Within r²SCAN, Ba₃Sc₂O₅Se in P4/mmm, No. 123 (T/K = 600) is found to have a median MFP of heat-carrying phonons of 3.2 nm, a median phonon group velocity (heat-carrying modes) of 2.5 km s⁻¹ and a κ-weighted median phonon relaxation time of 2.3 ps. BaY₂PtO₅ in P4/mbm, No. 127 (T/K = 300) was studied in r²SCAN, where its median MFP of heat-carrying phonons equals 8.6 nm, its median phonon group velocity (heat-carrying modes) equals 2.5 km s⁻¹ and its κ-weighted median phonon relaxation time equals 4.0 ps. α-arsenic triselenide (T/K = 300) was studied in r2SCAN+rVV10, where its median MFP of heat-carrying phonons equals 18 nm, its median phonon group velocity (heat-carrying modes) equals 1.5 km s⁻¹ and its κ-weighted median phonon relaxation time equals 12 ps. Sr2GeO4 in Fddd (at 300 K) was studied in r²SCAN, where its median MFP of heat-carrying phonons equals 36 nm, its median phonon group velocity (heat-carrying modes) equals 2.7 km s⁻¹ and its κ-weighted median phonon relaxation time equals 11 ps. post-aragonite barium carbonate (T/K = 300) was studied in r²SCAN, where its median MFP of heat-carrying phonons equals 4.5 nm, its median phonon group velocity (heat-carrying modes) equals 2.3 km s⁻¹ and its κ-weighted median phonon relaxation time equals 2.1 ps. Ag₂FeGeSe₄ in Pmn2₁, No. 31 (T/K = 300) was studied in r²SCAN, where its median MFP of heat-carrying phonons equals 45 nm, its median phonon group velocity (heat-carrying modes) equals 1.5 km s⁻¹ and its κ-weighted median phonon relaxation time equals 25 ps. Ta₂Pd₃S₈ in Pbam, No. 55 (T/K = 600) was studied in r²SCAN, where its median MFP of heat-carrying phonons equals 44 nm, its median phonon group velocity (heat-carrying modes) equals 2.2 km s⁻¹ and its κ-weighted median phonon relaxation time equals 19 ps. Within r²SCAN, alpha-zinc thioaluminate (T/K = 300) is found to have a median MFP of heat-carrying phonons of 120 nm, a median phonon group velocity (heat-carrying modes) of 3.8 km s⁻¹ and a κ-weighted median phonon relaxation time of 27 ps. BaIn₂Te₂Se₂ in Cccm, No. 66 (T/K = 300) was studied in r2SCAN+rVV10, where its median MFP of heat-carrying phonons equals 26 nm, its median phonon group velocity (heat-carrying modes) equals 1.5 km s⁻¹ and its κ-weighted median phonon relaxation time equals 18 ps. LiSr₂Fe₂N₃ in C2/c, No. 15 (T/K = 600) was studied in r²SCAN, where its median MFP of heat-carrying phonons equals 13 nm, its median phonon group velocity (heat-carrying modes) equals 2.9 km s⁻¹ and its κ-weighted median phonon relaxation time equals 4.2 ps. CrSnIrO₆ in P4₂nm, No. 102 (T/K = 300) was studied in r2SCAN+U, where its median MFP of heat-carrying phonons equals 140 nm, its median phonon group velocity (heat-carrying modes) equals 3.6 km s⁻¹ and its κ-weighted median phonon relaxation time equals 33 ps. Within r2SCAN+U, Zn₂FeSbO₆ in R3, No. 146 (T/K = 600) is found to have a median MFP of heat-carrying phonons of 19 nm, a median phonon group velocity (heat-carrying modes) of 3.3 km s⁻¹ and a κ-weighted median phonon relaxation time of 4.9 ps. Within r²SCAN, Li₂CaGeO₄ (lithium calcium germanate) in I-42m, No. 121 (T/K = 600) is found to have a median MFP of heat-carrying phonons of 7.8 nm, a median phonon group velocity (heat-carrying modes) of 3.6 km s⁻¹ and a κ-weighted median phonon relaxation time of 1.9 ps. Li3MnO4 in Pmn21 (at 300 K) was studied in r2SCAN+U, where its median MFP of heat-carrying phonons equals 45 nm, its median phonon group velocity (heat-carrying modes) equals 3.3 km s⁻¹ and its κ-weighted median phonon relaxation time equals 13 ps. Within r²SCAN, YMgCrS₄ in Imma, No. 74 (T/K = 300) is found to have a median MFP of heat-carrying phonons of 120 nm, a median phonon group velocity (heat-carrying modes) of 2.8 km s⁻¹ and a κ-weighted median phonon relaxation time of 32 ps. RbLaS2 in R-3m (at 600 K) was studied in r2SCAN+rVV10, where its median MFP of heat-carrying phonons equals 11 nm, its median phonon group velocity (heat-carrying modes) equals 2.1 km s⁻¹ and its κ-weighted median phonon relaxation time equals 5.2 ps. Within r²SCAN, tetragonal lanthanum oxychloride in P4/nmm, No. 129 (T/K = 300) is found to have a median MFP of heat-carrying phonons of 13 nm, a median phonon group velocity (heat-carrying modes) of 2.5 km s⁻¹ and a κ-weighted median phonon relaxation time of 6.0 ps. Th3As4 in I-43d (at 600 K) was studied in r2SCAN+rVV10, where its median MFP of heat-carrying phonons equals 15 nm, its median phonon group velocity (heat-carrying modes) equals 2.1 km s⁻¹ and its κ-weighted median phonon relaxation time equals 7.6 ps. Within r²SCAN, CoRu in Pmma (at 300 K) is found to have a median MFP of heat-carrying phonons of 18 nm, a median phonon group velocity (heat-carrying modes) of 2.2 km s⁻¹ and a κ-weighted median phonon relaxation time of 9.4 ps. Within r2SCAN+U, CoSn(BO₃)₂ in R-3, No. 148 (T/K = 300) is found to have a median MFP of heat-carrying phonons of 57 nm, a median phonon group velocity (heat-carrying modes) of 3.9 km s⁻¹ and a κ-weighted median phonon relaxation time of 13 ps. Within r2SCAN+rVV10, K2NaGaP2 in Ibam (at 300 K) is found to have a median MFP of heat-carrying phonons of 25 nm, a median phonon group velocity (heat-carrying modes) of 2.3 km s⁻¹ and a κ-weighted median phonon relaxation time of 8.5 ps. Within r²SCAN, La₃BeAlS₇ in P6₃, No. 173 (T/K = 300) is found to have a median MFP of heat-carrying phonons of 60 nm, a median phonon group velocity (heat-carrying modes) of 2.6 km s⁻¹ and a κ-weighted median phonon relaxation time of 18 ps. BaSi₇P₁₀ in P1, No. 1 (T/K = 600) was studied in r²SCAN, where its median MFP of heat-carrying phonons equals 31 nm, its median phonon group velocity (heat-carrying modes) equals 3.1 km s⁻¹ and its κ-weighted median phonon relaxation time equals 9.1 ps. Within r2SCAN+U, Ba3Fe3TaSi2O14 in P321 (at 300 K) is found to have a median MFP of heat-carrying phonons of 25 nm, a median phonon group velocity (heat-carrying modes) of 2.4 km s⁻¹ and a κ-weighted median phonon relaxation time of 7.6 ps.